DFT results

Crystal; Symmetry; Case; Method; Result
CaH2O2; -; sheet; r2SCAN meta-GGA; lowest Γ-point phonon frequency excluding acoustic modes (imaginary reported as negative) 248.9 cm⁻¹
Mn2Y3Si3; Cmcm; -; DFT (PBE); "lattice parameter a 4.147 angstrom; unit-cell parameter b 10.77 angstrom; c-axis length 13.80 angstrom"